DFT results

the reaction CO2* → CO* + O* on Ru(0001) precovered with 9.8 CO per nm² (1.02 nm² cell) was studied in harmonic transition-state theory on RPBE//rev-vdW-DF2 (remark: the barrier may be too high, as the path starts above the reactants' lowest state; any barrier to entering the layer is left out), where its log10 of the reaction probability per collision from the gas (300 °C, if the layer doesn't block it) equals -16.3.